C54 TiSi2(001) / 7.7 C atoms per nm² / bcc Mo(110) junction, listed from the bottom up, matched at 4:11 surface cells, strained by up to 2%, each crystal's close-packed rows turned from the last one's by 13°, with a the shortest axis and c the longest | DFT-PBEsol (remark: the same calculation in r2SCAN missed its lab check; an idealized interface; the parted faces rebuild; a lower structure may exist) | W_sep at the weakest cut 3.49 J m⁻²
Σ17 (530) symmetric grain boundary with tilt axis [001] in fcc-Ag | DFT-PBEsol (remark: not checked against measurements) | separation energy 1.83 J m⁻²
two CsCl-type NiAl(110) electrodes joined by 12.1 F atoms per nm², listed from the bottom up, close-packed rows parallel | DFT (r2SCAN) (remark: this method missed its lab check; an idealized interface; the parted faces rebuild; it has moments that may be an artifact; a lower structure may exist) | W_sep at the weakest cut 1.17 J m⁻²
Σ25(430)[001] symmetric tilt GB in fcc Au | DFT (r2SCAN) (remark: not checked against measurements; may depend on the cell's size) | separation energy 1.87 J m⁻²
fcc iridium bicrystal with a Σ3 [1-10] asymmetric tilt boundary joining (441) and (225) planes | DFT-PBEsol (remark: not checked against measurements) | separation energy 5.57 J m⁻²
Σ29 (520)[001] symmetric tilt grain boundary in diamond-cubic C | DFT (r2SCAN) (remark: not checked against measurements) | separation energy 8.13 J m⁻²
(41-51) twin boundary of WC-structured TaN | DFT (r2SCAN) (remark: not checked against measurements; a lower structure may exist) | separation energy 3.23 J m⁻²
Σ17 (410)[001] symmetric tilt grain boundary in fluorite CoSi2 | RPBE (remark: not checked against measurements; may include another fault beside the boundary; a lower structure may exist) | separation energy 2.68 J m⁻²